First-principles data

Zr₃PtGa₃ (C2/m, monoclinic); r2SCAN; bulk resistivity times mean free path along the axis where the product is largest: 31.8 ×10⁻¹⁶ Ω m²
La₂Rh₅B₄ (Fmmm, orthorhombic); r2SCAN; bulk resistivity times mean free path along the axis where the product is largest: 43.3 ×10⁻¹⁶ Ω m²
Ce₂EuS₂F₄ (I4/mmm, tetragonal); r2SCAN; bulk resistivity times mean free path along the axis where the product is largest: 907 ×10⁻¹⁶ Ω m²; current spin polarization: -16 %
Ca₃Ni₂Ge₈ (Cmmm, orthorhombic); r2SCAN; bulk resistivity times mean free path along the axis where the product is largest: 62.8 ×10⁻¹⁶ Ω m²
BaMg₂PdAl (P4/mmm, tetragonal); r2SCAN; bulk resistivity times mean free path along the axis where the product is largest: 42.5 ×10⁻¹⁶ Ω m²; current spin polarization: 32 %
Ti₄ZnC₂Bi (P6̄m2, hexagonal); r2SCAN; bulk resistivity times mean free path along the axis where the product is largest: 39.5 ×10⁻¹⁶ Ω m²
Ca3Rh2P3 (Cmcm); r2SCAN; bulk resistivity times mean free path along the axis where the product is largest: 82.1 ×10⁻¹⁶ Ω m²
Sc₃Zr₂Sb₃ (P6₃/mcm, hexagonal); r2SCAN; bulk resistivity times mean free path along the axis where the product is largest: 29.2 ×10⁻¹⁶ Ω m²
YPtZn₂ (Cmcm, orthorhombic); r2SCAN; bulk resistivity times mean free path along the axis where the product is largest: 18.2 ×10⁻¹⁶ Ω m²
Y₈ZnAl₂ (C2/m, monoclinic); r2SCAN; bulk resistivity times mean free path along the axis where the product is largest: 49.7 ×10⁻¹⁶ Ω m²; current spin polarization: -16 %
YCo₂As₂ (I4/mmm, tetragonal); r2SCAN; bulk resistivity times mean free path along the axis where the product is largest: 20.5 ×10⁻¹⁶ Ω m²; current spin polarization: 37 %
K₆InO₄ (P6₃mc, hexagonal); r2SCAN; bulk resistivity times mean free path along the axis where the product is largest: 660 ×10⁻¹⁶ Ω m²
FeRh₅ (C2/m, monoclinic); r2SCAN; bulk resistivity times mean free path along the axis where the product is largest: 10.2 ×10⁻¹⁶ Ω m²
Zr₃TiC₂Se₂ (P3m1, trigonal); r2SCAN; bulk resistivity times mean free path along the axis where the product is largest: 63.0 ×10⁻¹⁶ Ω m²
Cr(SO₄)₂ (C2/m, monoclinic); r2SCAN+U+rVV10; bulk resistivity times mean free path along the axis where the product is largest: 621 ×10⁻¹⁶ Ω m²; current spin polarization: 100 %
Eu₂F₅ (C2/c, monoclinic); r2SCAN; bulk resistivity times mean free path along the axis where the product is largest: 235 ×10⁻¹⁶ Ω m²; current spin polarization: 100 %
Ca₆RhAu₂ (P6̄2m, hexagonal); r2SCAN; bulk resistivity times mean free path along the axis where the product is largest: 41.7 ×10⁻¹⁶ Ω m²
AgZn11Ga17 (Cm); r2SCAN; bulk resistivity times mean free path along the axis where the product is largest: 18.1 ×10⁻¹⁶ Ω m²
CrFe₂Ru (P4/mmm, tetragonal); r2SCAN; bulk resistivity times mean free path along the axis where the product is largest: 8.33 ×10⁻¹⁶ Ω m²; current spin polarization: -31 %
YPt₄Ga (Cmcm, orthorhombic); r2SCAN; bulk resistivity times mean free path along the axis where the product is largest: 42.7 ×10⁻¹⁶ Ω m²
SrVOSe2 (C2/m); r2SCAN; bulk resistivity times mean free path along the axis where the product is largest: 154 ×10⁻¹⁶ Ω m²; current spin polarization: 23 %
ordered Ni₃Ge₀.₂Si₀.₈ (P4/mmm, tetragonal); r2SCAN; bulk resistivity times mean free path along the axis where the product is largest: 38.0 ×10⁻¹⁶ Ω m²; current spin polarization: 0.0 %
Y₂ScMg (Cmmm, orthorhombic); r2SCAN; bulk resistivity times mean free path along the axis where the product is largest: 28.2 ×10⁻¹⁶ Ω m²
Sr3CuAg2 (Pnma); r2SCAN; bulk resistivity times mean free path along the axis where the product is largest: 61.2 ×10⁻¹⁶ Ω m²